Compound & Case & Functional & Remark & Ti 2p3/2 CLS relative to the substrate component [eV] \\
\hline
pristine TiN (100) facet & surface Ti atom (bonded to 5 N, and to N of the adsorbate; 0.2 Å above the adsorbate-free surface's top heavy atom) beside the adsorbed product of the step SiMe3(NHSiMe3) → SiMe3* + NHSiMe3*, coverage 0.86 per nm² & RPBE ΔSCF on r²SCAN+rVV10 geometries & its lab check passed, but had no case like this; the program warned about the relaxation's electronic state; the product may have lower forms & 0.49 \\